Simulation summary

formula & space group & case & method & remark & result \\
\hline
Mg$_2$YNi & Cmcm & - & DFT-r2SCAN & - & ΔH$_f$ -0.22 eV/atom \\
Mg$_3$Pb$_5$S$_8$ & Amm2 & bismuth substituting for magnesium (BiMg) (site 1 of 2), sublattice concentration 1/6 & DFT-r2SCAN & - & lattice parameter a 5.859 Å; lattice constant b 8.050 Å; c-axis lattice parameter 16.29 Å; ⟨d$_{NN}$⟩ (dopant site, 6-fold coordination) 2.895 Å; relative change in volume per atom 2.077 % \\
BaScAuTe3 & Cmcm & - & DSH & - & calculated widest gap in the density of states around E$_F$ 1.234 eV; calculated HOMO-LUMO energy gap ΔE$_{HL}$ 1.234 eV \\
Hg$_4$S$_3$Se & P3m1 & - & DFT-HSE06 & - & calculated HOMO-LUMO energy gap ΔE$_{HL}$ 0.137 eV \\
Pb$_5$SnS$_5$Te & P3m1 & neutral interstitial lithium (Li$_\text{i}$), 36-atom cell, chemical potentials of the pure elements & r2SCAN+rVV10 & - & defect formation energy -0.75 eV \\
(010) Hg$_3$ZnS$_4$ surface & Cm & film thickness 6.1 Å & HISS+SOC & - & calculated band-gap energy 2.43 eV \\
(11-20) NbCoGe surface & P6$_3$mc & film thickness 4.0 Å & DFT-PBEsol & - & density of electronic states g(E) within roughly 0.2 eV on either side of the Fermi level 0.710 states/eV per atom \\
chalcopyrite CuInS$_2$ & - & vanadium substituting for indium, sublattice concentration 1/8 & SOGGA11 & doubtful: it includes the strain energy of another functional's geometry & substitutional energy -0.40 eV \\
Al$_7$P$_5$As$_2$ & R3m & germanium substituting for arsenic (GeAs) (site 1 of 2), sublattice concentration 1/8 & DFT-r2SCAN & - & substitutional energy 2.10 eV \\
La$_3$AuS$_6$ & P-1 & - & DFT-r2SCAN & - & calculated minimum direct band gap 1.245 eV \\
FeP$_4$ & - & (110)-oriented film, about 9 Å thick, with arsenic in place of the outermost phosphorus & mBEEF & - & E$_{vac}$ − E$_{VBM}$ 5.39 eV \\
Ni$_3$P & P1 & - & DFT-PBEsol & - & density of electronic states g(E) within roughly 0.4 eV on either side of the Fermi level 0.634 states/eV per atom \\